{"compound": "Ga₄SnSb₂Se", "space_group": "I4̄2m, No. 121", "method": "HSE06 + SOC", "conductivity-to-relaxation-time ratio (undoped, a direction, 300 K) [×10¹⁸ per Ω m s]": 7.7e-06, "conductivity-to-relaxation-time ratio (undoped, a direction, 600 K) [×10¹⁸ per Ω m s]": 0.0089, "conductivity-to-relaxation-time ratio (undoped, a direction, 900 K) [×10¹⁸ per Ω m s]": 0.13, "σ_c/τ (undoped, 300 K) [×10¹⁸ per Ω m s]": 8.9e-06, "σ_c/τ (undoped, 600 K) [×10¹⁸ per Ω m s]": 0.0098, "σ_c/τ (undoped, 900 K) [×10¹⁸ per Ω m s]": 0.14}